Compound, Case, Method, Remark, Result
a-GaZnO (Ga:Zn = 2:1), "O atom (bonded to 2 Ga and 1 Zn; 3.05 Å from the defect) at an O vacancy (charge 0; the missing O was bonded to 3 Ga; nearest metals Ga at 1.4 Å, Ga at 1.6 Å, Ga at 2.0 Å, Zn at 3.4 Å and Ga at 3.5 Å)", LAK on r2SCAN geometries, such values missed their lab check; a learned potential made the glass, C_Q (e²qQ/h) of ¹⁷O 5.11 MHz
amorphous In-Ga-Zn oxide (In:Ga:Zn = 1:3:6), "O atom (bonded to 1 Ga and 3 Zn; 2.79 Å from the defect) at interstitial H (charge -1; as H on metal; nearest metals Zn at 1.6 Å, Zn at 1.8 Å, Zn at 2.6 Å, Ga at 2.9 Å and Ga at 3.4 Å)", r²SCAN, such values missed their lab check; a learned potential made the glass; usually not the lowest form at this charge; includes a lasting rearrangement of the glass, C_Q (e²qQ/h) of ¹⁷O 3.81 MHz; η (EFG) 0.26
amorphous In-Ga-Zn oxide (In:Ga:Zn = 2:3:1), "O atom (bonded to 2 In and 1 Ga; 2.51 Å from the defect) at an O vacancy (charge +2; the missing O was bonded to 3 In and 1 Ga; nearest metals In at 2.4 Å, In at 2.4 Å, In at 2.5 Å, Ga at 2.6 Å and Ga at 2.6 Å)", HSE06 on r2SCAN geometries, such values missed their lab check; a learned potential made the glass; includes a lasting rearrangement of the glass, C_Q (e²qQ/h) of ¹⁷O 5.22 MHz
a-InGaZnO (In:Ga:Zn = 1:2:1), "O atom (bonded to 2 Ga and 1 Zn at 1.83 to 1.96 Å), defect-free, quenched sample 8", r2SCAN with semicore states, such values missed their lab check; a learned potential made the glass, C_Q (e²qQ/h) of ¹⁷O 5.05 MHz
a-InZnO (In:Zn = 1:5), "O atom (bonded to 4 Zn; 2.47 Å from the defect) at an O vacancy with one H 2.2 Å away (charge -1; as H on metal; the missing O was bonded to 4 Zn; the metals nearest to the vacant site are Zn at 1.6 Å, Zn at 1.6 Å, Zn at 1.9 Å, Zn at 2.3 Å and Zn at 3.4 Å)", HSE06 on r2SCAN geometries, "such values missed their lab check; a learned potential made the glass; it may ionize in a larger cell; metals trap two of the electrons, and in HSE06 such forms are almost never as stable as charge +1", C_Q (e²qQ/h) of ¹⁷O 1.82 MHz
amorphous In-Zn oxide (In:Zn = 2:1), "O atom (bonded to 4 In; 3.90 Å from the defect) at an O vacancy holding one H (charge +1; as H on metal; the missing O was bonded to 3 In; nearest metals In at 2.1 Å, In at 2.2 Å, In at 2.5 Å, Zn at 3.1 Å and Zn at 3.1 Å)", LAK on r2SCAN geometries, "such values missed their lab check; a learned potential made the glass; the sign means little, as η is near 1", C_Q (e²qQ/h) of ¹⁷O 1.82 MHz
amorphous In-Ga oxide (In:Ga = 1:1), "O atom (bonded to 2 In and 2 Ga at 1.92 to 2.48 Å), defect-free, quenched sample 7", LAK on r2SCAN geometries, such values missed their lab check; a learned potential made the glass, C_Q (e²qQ/h) of ¹⁷O 3.21 MHz
a-InGaO (In:Ga = 1:2), "O atom (bonded to 2 In and 1 Ga at 1.84 to 2.16 Å), defect-free, quenched sample 4", r2SCAN with semicore states, such values missed their lab check; a learned potential made the glass, C_Q (e²qQ/h) of ¹⁷O 6.12 MHz
a-GaZnO (Ga:Zn = 5:1), "O atom (bonded to 2 Ga and 1 Zn; 3.13 Å from the defect) at an O vacancy (charge +2; the missing O was bonded to 3 Ga; nearest metals Ga at 1.7 Å, Ga at 2.4 Å, Ga at 2.7 Å, Ga at 2.9 Å and Ga at 3.2 Å)", HSE06 on r2SCAN geometries, such values missed their lab check; a learned potential made the glass, C_Q (e²qQ/h) of ¹⁷O 6.43 MHz
amorphous Ga-Zn oxide (Ga:Zn = 1:2), "O atom (bonded to 1 Ga and 2 Zn; 2.99 Å from the defect) at an O vacancy with one H 3.9 Å away (charge -1; as H on metal; the missing O was bonded to 1 Ga and 3 Zn; the metals nearest to the vacant site are Zn at 1.5 Å, Zn at 1.6 Å, Zn at 1.8 Å, Zn at 2.0 Å and Zn at 3.3 Å)", r²SCAN, "such values missed their lab check; a learned potential made the glass; metals trap two of the electrons, and in HSE06 such forms are almost never as stable as charge +1; the sign means little, as η is near 1", C_Q (e²qQ/h) of ¹⁷O -3.93 MHz; η (EFG) 0.94
amorphous In-Ga-Zn oxide (In:Ga:Zn = 1:1:4), "O atom (bonded to 1 In and 2 Zn; to 1 In and 3 Zn without the defect; 1.87 Å from the defect) at an O vacancy (charge +2; the missing O was bonded to 1 In and 3 Zn; nearest metals Zn at 1.8 Å, Zn at 2.0 Å, Zn at 2.2 Å, In at 2.4 Å and Ga at 3.5 Å)", r²SCAN, such values missed their lab check; a learned potential made the glass, C_Q (e²qQ/h) of ¹⁷O 5.61 MHz; η (EFG) 0.48
a-InGaZnO (In:Ga:Zn = 5:1:6), "O atom (bonded to 3 In and 1 Zn; 2.68 Å from the defect) at interstitial H (charge -1; as H on metal; nearest metals In at 1.9 Å, In at 2.1 Å, Zn at 2.7 Å, Zn at 2.9 Å and In at 3.1 Å)", LAK on r2SCAN geometries, such values missed their lab check; a learned potential made the glass; usually not the lowest form at this charge, C_Q (e²qQ/h) of ¹⁷O -1.11 MHz
amorphous Ga2O3, "O atom (bonded to 3 Ga; 3.97 Å from the defect) (the higher in coupling of 2 such) at an O vacancy holding one H (charge -1; as H on metal; the missing O was bonded to 3 Ga; nearest metals Ga at 1.7 Å, Ga at 1.9 Å, Ga at 2.1 Å, Ga at 3.1 Å and Ga at 3.3 Å)", HSE06 on r2SCAN geometries, such values missed their lab check; a learned potential made the glass; metals trap two of the electrons; includes a lasting rearrangement of the glass, C_Q (e²qQ/h) of ¹⁷O 6.01 MHz
a-GaZnO (Ga:Zn = 1:5), "O atom (bonded to 4 Zn; 3.83 Å from the defect) at interstitial H (charge -1; as H on metal; nearest metals Zn at 1.6 Å, Zn at 1.7 Å, Zn at 3.1 Å, Zn at 3.5 Å and Ga at 3.5 Å)", LAK on r2SCAN geometries, "such values missed their lab check; a learned potential made the glass; usually not the lowest form at this charge; includes a lasting rearrangement of the glass; the sign means little, as η is near 1", C_Q (e²qQ/h) of ¹⁷O 2.27 MHz
a-InZnO (In:Zn = 1:1), "O atom (bonded to 2 In and 2 Zn; 3.49 Å from the defect) at an O vacancy (charge 0; the missing O was bonded to 1 In and 3 Zn; nearest metals In at 1.5 Å, Zn at 1.9 Å, Zn at 2.2 Å, Zn at 2.9 Å and Zn at 3.3 Å)", LAK on r2SCAN geometries, such values missed their lab check; a learned potential made the glass, C_Q (e²qQ/h) of ¹⁷O -3.39 MHz
a-InGaZnO (In:Ga:Zn = 3:1:1), "O atom (bonded to 1 In and 2 Ga; 3.44 Å from the defect) at interstitial H (charge +1; as a hydroxyl; nearest metals In at 2.5 Å, Ga at 2.6 Å, Zn at 2.6 Å, In at 2.6 Å and In at 2.7 Å)", HSE06 on r2SCAN geometries, such values missed their lab check; a learned potential made the glass, C_Q (e²qQ/h) of ¹⁷O 5.49 MHz
a-InGaZnO (In:Ga:Zn = 1:1:2), "O atom (bonded to 2 Ga and 1 Zn; 3.39 Å from the defect) at an O vacancy holding one H (charge +1; as H on metal; the missing O was bonded to 2 Ga and 1 Zn; nearest metals Ga at 1.8 Å, Zn at 2.2 Å, Ga at 2.9 Å, Zn at 3.1 Å and Zn at 3.2 Å)", HSE06 on r2SCAN geometries, such values missed their lab check; a learned potential made the glass; includes a lasting rearrangement of the glass, C_Q (e²qQ/h) of ¹⁷O 4.99 MHz
a-InGaO (In:Ga = 1:5), "O atom (bonded to 2 Ga; to 3 Ga without the defect; 3.04 Å from the defect) at interstitial H (charge +1; as a hydroxyl; nearest metals Ga at 2.3 Å, Ga at 2.5 Å, Ga at 2.5 Å, Ga at 2.7 Å and Ga at 3.2 Å)", r²SCAN, such values missed their lab check; a learned potential made the glass, C_Q (e²qQ/h) of ¹⁷O -5.64 MHz; η (EFG) 0.64
a-InZnO (In:Zn = 5:1), "O atom (bonded to 3 In at 2.05 to 2.18 Å), defect-free, quenched sample 4", r2SCAN with semicore states, such values missed their lab check; a learned potential made the glass, C_Q (e²qQ/h) of ¹⁷O 5.85 MHz
a-InZnO (In:Zn = 1:2), "O atom (bonded to 2 In and 2 Zn; 2.65 Å from the defect) at an O vacancy with two H 4.3 Å away (charge 0; as two H on metals; the missing O was bonded to 4 In; the metals nearest to the vacant site are In at 2.2 Å, In at 2.7 Å, In at 2.7 Å, In at 2.9 Å and Zn at 3.0 Å)", LAK on r2SCAN geometries, such values missed their lab check; a learned potential made the glass; includes a lasting rearrangement of the glass, C_Q (e²qQ/h) of ¹⁷O 2.52 MHz
a-InGaZnO (In:Ga:Zn = 1:4:1), "O atom (bonded to 1 In and 2 Ga; 2.95 Å from the defect) at an O vacancy holding one H (charge -1; as H on metal; the missing O was bonded to 1 In, 2 Ga and 1 Zn; nearest metals Ga at 1.7 Å, Zn at 2.1 Å, In at 2.3 Å, Ga at 2.6 Å and Ga at 3.4 Å)", HSE06 on r2SCAN geometries, "such values missed their lab check; a learned potential made the glass; metals trap two of the electrons, and in HSE06 such forms are almost never as stable as charge +1; includes a lasting rearrangement of the glass", C_Q (e²qQ/h) of ¹⁷O 6.33 MHz
a-InGaO (In:Ga = 2:1), "O atom (bonded to 1 In and 2 Ga; 3.30 Å from the defect) at an O vacancy with one H 2.6 Å away (charge -1; as H on metal; the missing O was bonded to 2 In and 1 Ga; the metals nearest to the vacant site are In at 1.4 Å, In at 1.9 Å, Ga at 2.2 Å, In at 3.4 Å and In at 3.4 Å)", r²SCAN, "such values missed their lab check; a learned potential made the glass; metals trap two of the electrons, and in HSE06 such forms are almost never as stable as charge +1", C_Q (e²qQ/h) of ¹⁷O 5.14 MHz; η (EFG) 0.09
amorphous Ga-Zn oxide (Ga:Zn = 1:1), "O atom (bonded to 2 Ga and 1 Zn at 1.83 to 1.96 Å), defect-free, quenched sample 3", LAK on r2SCAN geometries, such values missed their lab check; a learned potential made the glass, C_Q (e²qQ/h) of ¹⁷O 5.02 MHz
a-InZnO (In:Zn = 1:3), "O atom (bonded to 1 In and 3 Zn; 3.25 Å from the defect) at an O vacancy (charge +2; the missing O was bonded to 1 In and 3 Zn; nearest metals Zn at 2.3 Å, Zn at 2.3 Å, Zn at 2.5 Å, In at 2.5 Å and Zn at 3.1 Å)", LAK on r2SCAN geometries, such values missed their lab check; a learned potential made the glass; includes a lasting rearrangement of the glass, C_Q (e²qQ/h) of ¹⁷O 2.07 MHz